Crystal & Space group & System & Functional & Remark & Near-Fermi-level density of states (DOS, window half-width ≈ 0.4 eV) [states/eV per atom] \\
\hline
Ta$_{8}$Ir & #139 & neutral vacancy on the tantalum sublattice (VTa) (8-fold site), 27-atom cell & r2SCAN+SOC & - & 0.897 \\
AgAl$_{7}$ & #123 & - & v2-sregTM & doubtful & 0.367 \\
TiHfCN & #25 & substitutional tin on the titanium site (SnTi) (next to 2 C and 4 N), 1 in 8 & rev-vdW-DF2 & - & 0.292 \\
Y$_{2}$Ir$_{3}$Ga & #166 & neutral yttrium-on-gallium antisite (YGa), 48-atom cell & r2SCAN+SOC & - & 0.636 \\